Formula, Space group, Theory, Result
RuPdZnGa, Pmmm, BEEF-vdW, lowest optical phonon at the zone centre (negative if imaginary) 95.21 cm⁻¹
AuSr₂, Pnnm, LDA, formation energy -0.6 eV per atom